First-principles data

DD-RSH-CAM with spin-orbit coupling run on CsNO2 (space group P3121) finished: calculated band gap = 7.70 eV
DFT (r2SCAN) run on trigonal BiInTeO6 (space group P-31c) finished: formation energy = -1.40 eV per atom